First-principles data

Calculations on bulk Janus 2H-MoSeS with the Wannier-Mott model (on r2SCAN's masses and permittivity) yield a Wannier-Mott exciton radius of 12.6 Å and an Eb (Wannier-Mott) of 0.050 eV.
Calculations on NaInTe2 [I-42d] with the Wannier-Mott model (on r2SCAN's masses and permittivity) yield a Wannier-Mott exciton radius of 19.5 Å and an Eb (Wannier-Mott) of 0.064 eV.
With the Wannier-Mott model (on r2SCAN's masses and permittivity), we obtain for Al3PS3 [Pm] a Wannier-Mott exciton radius of 10.8 Å and an Eb (Wannier-Mott) of 0.126 eV.
With the Wannier-Mott model (on r2SCAN's masses and permittivity), we obtain for CdAl2Se4 [Fd-3m] a Wannier-Mott exciton radius of 41.6 Å and an Eb (Wannier-Mott) of 0.025 eV.
Calculations on CuGaS2 [Cm] with the Wannier-Mott model (on r2SCAN's masses and permittivity) yield a Wannier-Mott exciton radius of 33.1 Å and an Eb (Wannier-Mott) of 0.028 eV.
With the Wannier-Mott model (on r2SCAN's masses and permittivity), we obtain for spinel Y2CdS4 [Fd-3m] a Wannier-Mott exciton radius of 16.3 Å and an Eb (Wannier-Mott) of 0.080 eV.
With the Wannier-Mott model (on r2SCAN's masses and permittivity), we obtain for Sr2Mg7As6 [R-3] a Wannier-Mott exciton radius of 39.9 Å and an Eb (Wannier-Mott) of 0.023 eV.
With the Wannier-Mott model (on r2SCAN's masses and permittivity), we obtain for spinel CdIn2Se4 [Fd-3m] a Wannier-Mott exciton radius of 67.0 Å and an Eb (Wannier-Mott) of 0.013 eV.
With the Wannier-Mott model (on r2SCAN's masses and permittivity), we obtain for NaCdAs [Pnma] a Wannier-Mott exciton radius of 274.4 Å and an Eb (Wannier-Mott) of 0.002 eV.
With the Wannier-Mott model (on r2SCAN's masses and permittivity), we obtain for Ac2SnCl2 [P-3m1] a Wannier-Mott exciton radius of 19.3 Å and an Eb (Wannier-Mott) of 0.043 eV.
With the Wannier-Mott model (on r2SCAN's masses and permittivity), we obtain for HgBeS2 [I-42d] a Wannier-Mott exciton radius of 21.4 Å and an Eb (Wannier-Mott) of 0.050 eV.
With the Wannier-Mott model (on r2SCAN's masses and permittivity), we obtain for body-centered cubic Ag3PO4 a Wannier-Mott exciton radius of 7.1 Å and an Eb (Wannier-Mott) of 0.246 eV.
With the Wannier-Mott model (on r2SCAN's masses and permittivity), we obtain for HgIn2Se4 [I-42m] a Wannier-Mott exciton radius of 50.0 Å and an Eb (Wannier-Mott) of 0.019 eV.
With the Wannier-Mott model (on r2SCAN's masses and permittivity), we obtain for Ac2GeCl2 [P-3m1] a Wannier-Mott exciton radius of 17.4 Å and an Eb (Wannier-Mott) of 0.050 eV.
Calculations on PbBrF [P4/nmm] with the Wannier-Mott model (on r2SCAN's masses and permittivity) yield a Wannier-Mott exciton radius of 9.6 Å and an Eb (Wannier-Mott) of 0.151 eV.
With the Wannier-Mott model (on r2SCAN's masses and permittivity), we obtain for CuInSi2As4 [I-4] a Wannier-Mott exciton radius of 110.2 Å and an Eb (Wannier-Mott) of 0.005 eV.